| Crystal | Symmetry | Case | Theory | Remark | Result | expt. |
|---|---|---|---|---|---|---|
| an isolated pair of neutral Tc and Ta atoms | - | lowest electronic state found, head-on collision, by centre-of-mass energy | scalar-relativistic r²SCAN | not checked against measurements; r2SCAN's free Tc atom has a configuration that isn't the lowest in CCSD(T); lacks spin-orbit coupling, which matters here | minimum internuclear distance at a collision energy of 1 eV 1.614 angstrom; minimum internuclear distance at a collision energy of 3 eV 1.575 angstrom; minimum internuclear distance at a collision energy of 10 eV 1.484 angstrom; minimum internuclear distance at a collision energy of 30 eV 1.344 angstrom; minimum internuclear distance at a collision energy of 100 eV 1.139 angstrom | - |
| Cl-covered monoclinic HfO$_2$($\bar{1}$11), 9.2 Cl atoms/nm² | - | reaction Hf* + 4 Cl* + H2(g) → Hf vacancy + HfHCl3(g) + HCl(g) at a top Hf atom (originally bonded to 4 O and 3 Cl), 1.31 nm² surface cell | RPBE//r²SCAN+rVV10 | r2SCAN+rVV10 missed its lab check on which materials etch; includes the strain of a crowded layer; may include a rearrangement of the surface | overall ΔE per removed atom -0.61 eV | - |
| bilayer of H-MoSTe (Te-Mo-S from the bottom) on WSe2 sliding from AbA BaB to AbA CbC stacking | - | stacking written from the bottom layer up, anion sites capitalized, lattice mismatch fully accommodated by strain | optB86b-vdW | not checked against measurements | lattice parameter a 3.317 angstrom; electrostatic potential step change (top − bottom, in vacuum) 28.9 mV; 2D switchable OOP polarization (half the absolute change in dipole moment per area) 0.128 pC/m | - |
| α-cristobalite SiO$_2$(101) slab with single (Q3) silanols at a coverage of 4.9 nm⁻² | - | Sn atom (in C9H27N3Sn; bonded to 3 N and C, and to O of the surface) of reacted Sn(iPr)(NMe2)3 (turned into C9H27N3Sn (with H2 from the slab, on O)), coverage = 0.61/nm2 | PBEsol ΔSCF on r²SCAN+rVV10 geometries | not checked against measurements; other products may be lower | core-level Sn 3d5/2 binding-energy shift (relative to Sn bonded to 3 N and C in gaseous Sn(iPr)(NMe2)3) 1.25 eV | - |
| Ir(111)-(2×2)-O (θ = 1/4, fcc sites) | - | N atom (in C10H28N5Ta; bonded to H, 2 C and Ta) of reacted Ta(NMe2)5 (split into C10H28N5Ta (on Ir and O) and 2 × H (on Ir)), coverage = 0.98/nm2 | PBEsol ΔSCF on r²SCAN+rVV10 geometries | not checked against measurements; other products may be lower | ΔBE(N 1s) vs. the mean BE of inequivalent N atoms bonded to 2 C and Ta in Ta(NMe2)5(g), after adding the work function Φ of the adsorbate-free surface 2.17 eV | - |
| gas-phase dissociation Co(SiH3)(CO)3⁺ → Co(SiH3)(CO)2⁺ (rearranged) + CO | - | - | ωB97M-V//ωB97X-D3(BJ) | not checked against measurements; far from the other functionals; the double hybrid and the other functionals disagree | dissociation energy at 0 K 1.03 eV | - |
| polar orthorhombic Hf$_{0.5}$Zr$_{0.5}$O$_2$ (space group 29) with cation-site Mg at 3.12% and compensating O vacancies on 1.56% of the O sublattice | - | (111) thin film under -3% biaxial strain, one quasirandom Zr$_{16}$Hf$_{15}$MgO$_{63}$ supercell | r2SCAN | not checked against measurements | mean static relative permittivity at constant strain 22.8; static dielectric constant perpendicular to the film plane at constant strain 24.9; direction-averaged optical permittivity 4.81; clamped static relative permittivity along a (long axis) 19.0; b-axis static k value at fixed strain 23.2; static dielectric tensor component ε$_{33}$ at fixed strain, with 3 along the polar axis c 26.2 | - |
| single gas-phase pair of neutral Mg and Zr atoms | - | lowest-lying state found, measured from the free-atom dissociation limit | scalar-relativistic LDA | not checked against measurements | interaction energy ΔE$_{int}$ at 1.1 Å 64.64 eV; interaction energy ΔE$_{int}$ at 1.2 Å 43.67 eV; interaction energy ΔE$_{int}$ at 1.3 Å 29.55 eV; interaction energy ΔE$_{int}$ at 1.4 Å 20.18 eV; interaction energy ΔE$_{int}$ at 1.5 Å 13.61 eV; interaction energy ΔE$_{int}$ at 1.6 Å 9.322 eV | - |
| Ni-Al compound NiAl | Pm$\bar{3}$m | site-exchange disorder, S$_{LRO}$ = 0.00, versus 1 for the ordered crystal and 0 for random site occupancy | PBEsol | the lattice partly rebuilt itself on relaxing; a cell changed shape, which a film might not allow | calculated density 5.77 g cm⁻³; relative volume difference from the pristine crystal with the same number of sites (uncertain by 0.5 percentage points or more) 5.7 % | - |
| L21 Cu$_2$InSc | - | - | TASK | not checked against measurements | ρ₀ × λ, isotropic constant electron mean free path 13.6 ×10⁻¹⁶ Ω m² | - |
| Si–O bond-breaking reaction of SiH$_2$(SiH$_3$)-OH (a cluster representing silicon) with HF in water | - | plus 3 explicit H2O, etchant conc. 1 M, proceeding associatively | PBE0-D3(BJ)/SMD//B3LYP-D4 | this method missed its lab check; in ωB97M-V/SMD it lies below a neighboring minimum, so is no barrier from that side | Gibbs free energy of the first transition state (Si-F bond formation and 2 H transfers) relative to the separated reactants at 25 °C 54.2 kJ mol⁻¹; free energy of the second transition state (2 hydrogen transfers) with respect to the isolated reactants at 25 °C 51.8 kJ mol⁻¹ | - |
| [Ca(C$_2$O$_4$)(H$_2$O)$_6$] (solvent: water) | - | dodecahedral, singlet, ligand bound by 2 carboxyl O; ligand, in any protonation state: oxalate | ωB97M-V/SMD//B3LYP-D4 with no outer waters | - | min. WBI, Ca–O(ligand carboxyl) 0.06; largest Wiberg bond index between Ca and a carboxyl O of the ligand 0.07; lowest Ca–OH2 Wiberg bond index 0.04; largest Wiberg index between calcium and any aqua ligand 0.06 | - |
| gas-phase dissociative electron attachment e⁻ + CH2=C=O → CHCO + H⁻ | - | parent molecule: ketene | PBE0-D3(BJ)//ωB97X-D3(BJ) | not checked against measurements | thermochemical threshold at 0 K 3.80 eV | - |
| amorphous Si$_3$N$_4$, surface groups: 4.3 NH$_2$/nm² + 4.3 NH/nm² | - | reaction [C2H3O2]* + HfCp2Me2 → Me* + [C2H3O2]Hf(C5H5)2Me (HfCp2Me2 = bis(cyclopentadienyl)dimethylhafnium) at a full inhibitor layer of acetic acid (bound by AcOH + NH2* → C2H3O2* + NH3; 4.3 per nm²), less one molecule per cell,, 1.16 nm² supercell, gas pressure 10 Pa | transition-state theory on ωB97M-V//r²SCAN+rVV10 | not checked against measurements; its edge-sharing tetrahedra may be unusually reactive; one patch of a glass that a learned potential made; the slab has a lower form; with estimated vibrations | log10 of the net rate per site in s⁻¹ at 150 °C, ignoring competing reactions -18.9; log10 of the net rate per site in s⁻¹ at 250 °C, ignoring competing reactions -15.9; log10 of the net rate per site in s⁻¹ at 350 °C, ignoring competing reactions -13.9 | - |
| short-circuited capacitor of tetragonal P4mm BaTiO$_3$(001) with TiN(001) electrodes | - | 16 cation planes thick, ending in TiO2 below and BaO above, rock-salt TiN strained to fit the film, abrupt single-domain model, polarized away from the top interface, planes counted from the interface that the polarization points away from | r²SCAN+rVV10 | not checked against measurements; the electrode is strained by up to 6.1% | layer-projected DOS at the Fermi energy, cation layer 7 0.0046 per eV per cation; layer-projected DOS at the Fermi energy, cation layer 8 0.33 per eV per cation; layer-projected DOS at the Fermi energy, cation layer 9 0.0046 per eV per cation; layer-projected DOS at the Fermi energy, cation layer 10 0.40 per eV per cation; layer-projected DOS at the Fermi energy, cation layer 11 0.0062 per eV per cation; layer-projected DOS at the Fermi energy, cation layer 12 0.55 per eV per cation | - |
| hydroxylated monoclinic ZrO2(-111), with 4.5 bridging OH per nm² | - | F atom (bonded to C; one of 6 alike) of intact adsorbed hexafluoroacetylacetone (enol), coverage 0.75 per nm² | HSE06 ΔSCF on r²SCAN+rVV10 geometries | not checked against measurements; at best metastable, as a reacted form is lower; a bond of the surface opens | F 1s core-electron binding energy (CEBE) shift referenced to an isolated Hhfac molecule (F attached to C, 1.34 Å from the adjacent heavy atom) -1.69 eV | - |
| the gas-phase dissociation BCl2Br → BCl2 + Br | - | - | r²SCAN-D4//ωB97X-D3(BJ) | not checked against measurements | BDE at 0 K 4.17 eV | - |
| pristine Ti(0001) surface | - | etch step CF4(g) → CF3 (on 3 Ti) + F (on 3 Ti) (CF4 breaking its C-F bond), 1.19 nm² surface cell | RPBE//r²SCAN+rVV10 | not checked against measurements; its electronic state is in doubt; r2SCAN+rVV10's magnetism here may be an artefact | energy of adsorption before the reaction step (negative if bound) 0.09 eV; reaction energy from the separated reactants to the product -2.50 eV | - |
| glassy InGaZnO$_4$ | - | Ga atom (bonded to 4 O; 2.69 Å from the defect) at interstitial H (charge +1; as a hydroxyl; nearest metals Zn at 2.3 Å, Zn at 2.4 Å, Zn at 2.5 Å, In at 2.5 Å and In at 2.7 Å) | r2SCAN | such values missed their lab check; a learned potential made the glass | ⁷¹Ga quadrupole coupling C_Q (eQV_zz/h) 16.5 MHz; EFG tensor asymmetry 0.46 | - |
| a regular O atom near the interface of amorphous SiO2 on amorphous InGaZnO4 | - | 4.3 Å into the amorphous InGaZnO4 from interface 2, total charge +1, reaction: O-H → H on another O, sought towards the channel's middle | HISS | one path at one site in one model; the products have a lower arrangement; not checked against measurements | barrier height for the reverse reaction 0.58 eV; ΔE$_{rxn}$ -0.16 eV | - |
| Pd-Be compound PdBe$_5$ | F$\bar{4}$3m | - | r2SCAN | - | length of lattice vector a 5.976 angstrom | a = 5.98 Å (C15, ordered) |
| amorphous mixed oxide of indium, gallium and zinc in the atomic proportions 2:1:1 | - | O atom (bonded to 3 In and 1 Zn at 2.03 to 2.29 Å), sample 2, generated by quenching, no defect introduced | HSE06 on r²SCAN geometries | such values missed their lab check; a learned potential made the glass | C_Q (e²qQ/h) of ¹⁷O 2.16 MHz | - |
| CCHC on Ru(0001) | - | - | rev-vdW-DF2 | - | d$_{min}$(C–Ru), adsorbate C to surface Ru 2.00 angstrom; C–C bond distance in the adsorbate 1.46 angstrom; C–H bond length in the adsorbate 1.10 angstrom | - |
| lead zirconium titanium oxide (Pb$_2$ZrTiO$_6$) | R3m | $\mathrm{Hf_{Pb}}$, 3a site, CN = 9 (O), d$_{avg}$ = 2.77 Å | HSE06 | - | shortest Hf–O bond length, q = +2 1.97 angstrom; off-center displacement of Hf (charge state +2) 0.68 angstrom; shortest Hf–O bond length, q = +1 1.97 angstrom; off-center displacement of Hf (charge state +1) 0.70 angstrom | - |
| uncoated GaN(10$\bar{1}$0) substrate | - | ordered monolayer of the thiol C18H38S (R-SH → RS* + H*, R = octadecyl, H* on a surface anion), 2-molecule cell, 2.43 molecules/nm² | rev-vdW-DF2 | this kind of calculation missed its lab check; such tilts were far too large | average angle between the molecular tails and the surface normal 65 ° | - |
| RuAl | Pm-3m | Ru on Al's site paired with one Al vacancy | r2SCAN | not checked against measurements; its lowest form is Ru vacancy plus 2 × Ru on Al's site; uses lower magnetic states in which it wasn't relaxed | migration volume 1.1 Å3; Vineyard prefactor 47 THz; imaginary mode frequency at the transition state (absolute value) 3.0 THz | - |
| amorphous mixed oxide of indium, gallium and zinc in the atomic proportions 3:1:1 | - | Ga atom (bonded to 4 O; 3.41 Å from the defect) at an O vacancy holding two H (charge +2; as one H on metal and a hydroxyl; the missing O was bonded to 1 In and 3 Zn; nearest metals In at 2.0 Å, Zn at 2.1 Å, Zn at 2.3 Å, Zn at 2.8 Å and Zn at 3.1 Å) | HSE06 on r²SCAN geometries | such values missed their lab check; a learned potential made the glass | ⁷¹Ga quadrupole coupling C_Q (eQV_zz/h) -22.2 MHz | - |
| gas-phase reaction AsCl2(OiPr) → AsCl2 + OiPr | - | - | a collision-limit estimate on ωB97M-V//PBE0-D3(BJ) | not checked against measurements | log10 k$_∞$ (s⁻¹), upper bound, 200 °C -14.8; log10 k$_∞$ (s⁻¹), upper bound, 300 °C -8.8; log10 k$_∞$ (s⁻¹), upper bound, 400 °C -4.5 | - |
| gas-phase electron–TiCl$_3$(O$_2$CH) collision process yielding the TiCl$_2$(O$_2$CH)⁺ fragment ion, a neutral Cl atom and 2 free electrons | - | - | ωB97M-V//ωB97X-D3(BJ) | not checked against measurements | thermochemical threshold at 0 K 11.50 eV | - |
| amorphous mixed oxide of indium, gallium and zinc in the atomic proportions 1:2:1 | - | O atom (neighbours Ga at 1.83 Å (which has 4 O), Ga at 1.86 Å (5 O), In at 2.13 Å (5 O)), melt-quench model no. 3, without defects, 1 eV smearing, energy calibration from the experimental ZnO peak position | r²SCAN with a full core hole | such values missed their lab check; a learned potential made the glass | O K-edge absorption onset at a cross section of 0.25 Mb 532.87 eV; normalized first moment of the O K-edge XAS spectrum over 528–548 eV 538.75 eV; O K-edge XAS peak position (1st of 2 peaks) 535.4 eV; O K-edge photoabsorption peak location (no. 2 of 2) 538.0 eV | - |
| layered hexagonal (held flat) ZnO with uncompensated vacancies on 2.08% of the O sites | - | Zn$_{48}$O$_{47}$ supercell, zero stress | r²SCAN+rVV10 | - | cell volume normalized per cation site 22.29 Å3; unit-cell c/a ratio 1.310 | - |
| amorphous Al$_2$O$_3$ with 7.2 OH per 100 Å² of surface | - | reaction [C6H6N]* + MoOCl4 → Cl* + [C6H6N]MoOCl3 at a full inhibitor layer of aniline (bound by aniline + OH* → C6H6N* + H2O; 4.5 per nm²), 1.11 nm² supercell, gas pressure 10 Pa | transition-state theory on r²SCAN+rVV10 | not checked against measurements; a higher saddle may lie on the way; from a constrained structure, not a true saddle; one patch of a glass that a learned potential made; the adsorbed precursor is ionized, so this holds only at about one per cell; the constraint may raise the top; the slab has a lower form; with estimated vibrations | log10(A / s⁻¹) for the reaction from the adsorbed state at 400 °C 12.0; log10 of the first-order rate constant for reaction of the adsorbed species, in s⁻¹, at 400 °C -13.0 | - |